Computed values

Calculations on the (010) surface of NaLaSb2O7 in Imma with r2SCAN yield a surface energy σ of 1.45 J/m2. Calculations on the (10-14) surface of Pt5In3 in R3m with r2SCAN yield a surface energy σ of 1.26 J/m2. With r2SCAN, we obtain for the (1 0 0) surface of Bi2Ti2O7 in P41212 a surface energy σ of 0.69 J/m2. With r2SCAN+rVV10, we obtain for the (12-35) surface of CuGe6Te7 in R3 a surface energy σ of 0.39 J/m2. With r2SCAN+rVV10, we obtain for the (1 3 0) surface of HfBi2 in Pnnm a surface energy σ of 0.91 J/m2. With r2SCAN+U+rVV10, we obtain for the (001) surface of Fe5O6 in P1 a surface energy σ of 0.41 J/m2. Calculations on the (0 0 1) surface of Cs2Zn3S4 in Ibam with r2SCAN yield a surface energy σ of 0.28 J/m2. With r2SCAN, we obtain for the (10-11) surface of Re3B4 in P63/mmc a surface energy σ of 3.22 J/m2.